| Formula | measured | Functional | Result |
|---|---|---|---|
| junction between GaSb and AlSb, strained to AlSb (001) | the interface of GaSb with AlSb: conduction band offset 0.49 eV (AlSb's edge is the higher), valence band offset 0.4 eV (GaSb's edge is the higher, 300 K) | HSE06 + SOC | band offset CBM(AlSb) − CBM(GaSb) 0.564 eV; band offset VBM(GaSb) − VBM(AlSb) 0.513 eV; theoretical Eg(GaSb) 0.466 eV; theoretical Eg(AlSb) 1.54 eV |
| junction between GaAs₀.₂₅Sb₀.₇₅ and AlAs, strained to In₀.₃Ga₀.₇As (110) | - | HSE06 + SOC | band offset CBM(AlAs) − CBM(GaAs₀.₂₅Sb₀.₇₅) 0.0673 eV; band offset VBM(GaAs₀.₂₅Sb₀.₇₅) − VBM(AlAs) 1.36 eV; theoretical Eg(GaAs₀.₂₅Sb₀.₇₅) 0.469 eV; theoretical Eg(AlAs) 1.90 eV |